r2SCAN+U run on CuMn(SeO4)2 (space group C2/m) finished: Cu 3d electron count per atom (filled states) = 9.2, centre of gravity of the occupied Cu 3d states with respect to the top of the valence band = -4.01 eV, Mn 3d electron count per atom (filled states) = 5.1, centre of gravity of the occupied Mn 3d states with respect to the top of the valence band = -2.32 eV, Se 4p electron count per atom (filled states) = 1.4, centre of gravity of the occupied Se 4p states with respect to the top of the valence band = -6.57 eV